Simulation summary

| Compound | Case | Method | Remark | Hf 4f7/2 core-level binding energy (CLBE, from the surface's pre-adsorption vacuum level, aligned to one measured peak) [eV] |
|---|---|---|---|---|
| bare m-HfO2(-111) surface | surface Hf atom (bonded to 6 O, and to C of the adsorbate; 0.7 Å below the adsorbate-free surface's top heavy atom) beside the adsorbed product of the step GaEt3 → GaEt2* + Et*, adsorbed at an areal density of 0.76/nm² | r²SCAN ΔSCF on r²SCAN+rVV10 geometries | its lab check passed, but had no case like this; its calibration, in a metal, may not carry over; the product may have lower forms; less sure for a transition metal in a compound | 21.09 |
| fluorinated anatase TiO2(101) slab with F densities of 5.2 nm⁻² (terminal) and 5.2 nm⁻² (bridging) | Hf atom (bonded to 4 Cl, and to F of the surface) of intact adsorbed HfCl4, adsorbed at an areal density of 0.86/nm² | PBEsol ΔSCF on r²SCAN+rVV10 geometries | its lab check passed, but had no case like this; its calibration, in a metal, may not carry over; less sure for a transition metal in a compound | 22.45 |